Computed values

Crystal & Space group & System & Method & Remark & Result \\
\hline
ZrHfLu2N2O4 & C2 & - & DD-RSH-CAM+SOC & - & theoretical band gap 4.3 eV \\
AgLaAs & P6_3/mmc & - & PBEsol & - & bulk modulus 84 GPa \\
AlHg2AgS4 & I-42m & - & PBEsol & - & lowest optical phonon at the zone centre (negative if imaginary) 28.22 cm⁻¹ \\
SnInCu & R-3m & - & WC & doubtful: it includes the strain energy of another functional's geometry & energy relative to the F-43m structure 0.23 meV/atom \\
Cu5Os & Cmmm & - & PBEsol & - & density of states within about 0.2 eV of the Fermi level 0.709 states/eV per atom; shear modulus (Hill average) 61.70 GPa; Young's modulus (Hill average) 168.0 GPa; Poisson's ratio (Hill average) 0.361; longitudinal speed of sound in a polycrystal 4.894 km/s; transverse speed of sound in a polycrystal 2.279 km/s \\
CaAgRhH6 & F-43m & - & PBEsol & without LO-TO splitting & highest zone-center phonon 1904 cm-1 \\
Rb2SeO2F4 & I4/mmm & - & HSE06 & - & theoretical band gap 5.4 eV \\
CuHgAs & P63mc & - & HSE06 & doubtful: it relaxed to a cell whose proportions differ from the given one's by over 8% & theoretical band gap 0.0 eV \\
Al4AsSbBi2 & P2/m & at 0.5 GPa & HSE06 & - & density of states within about 0.2 eV of the Fermi level 0.372 states/eV per atom \\
HfRb2Cl2I4 & C2/m & - & LAK & doubtful: it includes the strain energy of another functional's geometry & formation energy -1.8 eV/atom \\
LaLuCu2O2Se2 & P4mm & - & r²SCAN+D3(BJ)-ATM & - & volume 17 Å³/atom \\
HgMg4Se2Te3 & R3m & - & mBEEF & doubtful: it includes the strain energy of another functional's geometry & formation energy -1.0 eV/atom \\
SnZrHfTe6 & P312 & - & rVV10 & - & volume 33 Å³/atom \\
WMoNb8 & P-1 & - & HSE12s & - & density of states within about 0.4 eV of the Fermi level 0.971 states/eV per atom; energy of mixing from Nb4Mo and Nb4W in the I4/m structure 0.983 meV/atom \\
ZnRuLa4 & Cmmm & - & PBEsol+DMFT & - & largest lasting moment of a d shell in the paramagnet 0.055 μB; largest instantaneous moment of a d shell 1.459 μB; mass enhancement of the quasiparticles 1.007 \\
NbHfO4 & I-4m2 & - & WC & - & density of states within about 0.2 eV of the Fermi level 0.842 states/eV per atom \\